Calculated properties

[PBEsol ΔSCF on r²SCAN+rVV10 geometries] Si-terminated bare CoSi2(111) surface (outermost trilayer Si-Co-Si), C atom (in C2H6ClSi; bonded to 3 H and Si; one of 2 alike) of reacted SiMe2Cl2 (split into C2H6ClSi (on Co) and Cl (on Co and Si)), surface coverage 0.91 nm⁻² (remark: not checked against measurements; other products may be lower): core-level C 1s binding-energy shift (relative to C bonded to 3 H and Si in gaseous SiMe2Cl2, after adding the adsorbate-free surface's work function) = -2.18 eV
[r²SCAN ΔSCF on r²SCAN+rVV10 geometries] α-cristobalite SiO2(101) slab with single (Q3) silanols at a coverage of 4.9 nm⁻², surface O atom (bonded to Si, and to Hf of the adsorbate; 0.4 Å below the adsorbate-free surface's top heavy atom) beside the adsorbed product of the step Hf-O-H* + ZrCl4 → Hf-O-ZrCl3* + HCl (earlier: HfCl4 binds at O-H and loses Cl as HCl, then H2O replaces the grafted group's Cl with OH, releasing HCl (three times)), surface coverage 0.61 nm⁻² (remark: its lab check passed, but had no case like this; the product may have lower forms): core-level O 1s binding energy (from the vacuum level of the adsorbate-free surface, calibrated to one measured line) = 537.38 eV, core-level O 1s binding-energy shift (relative to the substrate's own line) = -0.59 eV, initial-state part of the O 1s shift (relative to the substrate's own line) = 0.02 eV, final-state (screening) part of the O 1s shift (relative to the substrate's own line) = -0.61 eV
[r²SCAN-D4//ωB97X-D3(BJ)] gas-phase bond fission of CH2SiH3 yielding SiH2CH2 + H, parent molecule: silylmethyl radical (remark: not checked against measurements): bond dissociation energy at 0 K = 2.52 eV
[HSE06 on r²SCAN geometries] a-InGaZnO4 (low density, 5.53 g/cc), O atom (bonded to 3 In and 1 Zn at 1.96 to 2.30 Å), non-defective cell, melt-quench realization 2 (remark: such values missed their lab check; a learned potential made the glass): quadrupole coupling C_Q of ¹⁷O = -1.77 MHz